Simulation summary

Crystal & Case & Functional & Remark & Result \\
\hline
isolated neutral Be–Re atom pair & lowest electronic state found, classical scattering, repulsive part of the potential, vs. center-of-mass energy & scalar-relativistic r2SCAN & not checked against measurements & momentum-transfer cross section (at 100 eV) 2.36 Å²; momentum-transfer cross section (at 300 eV) 1.33 Å²; momentum-transfer cross section (at 1000 eV) 0.626 Å²; momentum-transfer cross section (at 3000 eV) 0.276 Å² \\
Si(111), with one H on each top Si atom & etch step (*Si)3SiF + HF(g) + HF(g) → (*Si)2SiF2 + *SiH + HF(g) (HF breaking the Si-Si back bond, with a second HF as the proton's relay), 1.15 nm² cell & transition-state theory on ωB97M-V//r2SCAN+rVV10 with a CCSD(T) cluster correction & r2SCAN+rVV10 missed its lab check on barriers & log10 of the rate constant of crossing the barrier in s⁻¹ (from the adsorbed state, 25 °C) -23.5; log10 of the rate constant of crossing the barrier in s⁻¹ (from the adsorbed state, 250 °C) -8.0; log10 of the rate constant of crossing the barrier in s⁻¹ (from the adsorbed state, 600 °C) 0.2 \\
C2H5(a) → CH3(a) + CH2(a), θ-CuAl2(001), Al termination & - & rev-vdW-DF2 & this method missed its lab check & activation barrier from the adsorbed reactant 1.72 eV \\
H-adsorbed NiAl(110) (θ = 17.3 H/nm², initially adsorbate-free surface) & removal of one surface atom as AlH3(g), cell area 0.92 nm² & r2SCAN+rVV10 & not checked against measurements; an upper bound & removal energy (at the easiest site found, with any ligands taken from the surface) 3.78 eV \\
surface site with coordination number 5 on α-AlF3(01-12) & ligand transfer F* + TiCl4 → Cl* + TiFCl3, which hands Cl to a top Al atom (originally bonded to 5 F), cell area 1.92 nm² & HSE06-D3(BJ)//r2SCAN+rVV10 & r2SCAN+rVV10 missed its lab check on barriers; a higher saddle may lie on the way; a lower path may exist; the ligand ends on another atom; the saddle may be that of another motion & overall barrier (largest rise from any state to a later one, desorption included) 1.60 eV \\
amorphous oxide with a metal composition of In:Ga:Zn = 2:2:1 & O atom (bonded to 2 Ga and 1 Zn; 2.65 Å from the defect) at interstitial H (charge -1; as a hydroxyl; nearest metals Ga at 2.6 Å, In at 2.6 Å, Ga at 2.6 Å, In at 2.7 Å and Ga at 3.1 Å) & DFT-r2SCAN & such values missed their lab check; a learned potential made the glass; it may ionize in a larger cell; metals trap two of the electrons, and in HSE06 such forms are almost never as stable as charge +1 & quadrupole coupling C_Q of ¹⁷O 5.18 MHz; field-gradient asymmetry η 0.59 \\
W(110) (clean surface) & reaction [C5H7O2]* + HfCp2Me2 → Me* + [C5H7O2]Hf(C5H5)2Me* (HfCp2Me2 = bis(cyclopentadienyl)dimethylhafnium) at a full inhibitor layer of acetylacetone (enol) (bound by Hacac → C5H7O2* + ½ H2; 2.7 per nm²), supercell area of 1.48 nm² & rev-vdW-DF2//r2SCAN+rVV10 & not checked against measurements; an unconfirmed saddle & transition-state energy (relative to the separated reactants) 1.84 eV; activation barrier (from the adsorbed state) 2.40 eV \\
an extra Na atom in amorphous Zr2Al2O7 & charge +1, mean over cells & RPA on r2SCAN's orbitals & not checked against measurements; a learned potential made the glass; from 1 of 2 cells & change from r2SCAN in the barrier to migrate 10 Å from its lowest site 0.11 eV \\